DFT results

vacancy-compensated P42/nmc ZrO2 with 12.5 cation% Al and 3.12% of the O sites empty (dopants filling adjacent cation layers in sequence, layer normal along c of the polar phase), no applied stress or strain, modeled with a Zr28Al4O62 cell | r²SCAN+rVV10 (remark: not checked against measurements) | shortest edge of the pseudocubic cell 5.035 Å | middle edge of the pseudocubic cell 5.064 Å | longest edge of the pseudocubic cell 5.183 Å